Simulation summary

Within HSE06, near-interfacial O_i defect in an a-HfO2/a-In2O3 stack (1.1 Å into the amorphous In2O3 from interface 2, bonded to 2 In + 1 O at charge +2, bonded to 1 Hf + 3 In at charge -2) (remark: one site in one model; a metastable level; the glass itself may hold the carrier; includes a wider rearrangement of the stack; the defect moves or rebonds away from this site; not converged with the cell's size; its depth differs with its charge; this method missed its lab check) is found to have a transition level above valence band of amorphous In2O3 (+1/0) of 0.67 eV, a transition level below conduction band of amorphous In2O3 (+1/0) of 1.36 eV, a transition level above valence band of amorphous HfO2 (+1/0) of 0.69 eV and a transition level below conduction band of amorphous HfO2 (+1/0) of 4.86 eV.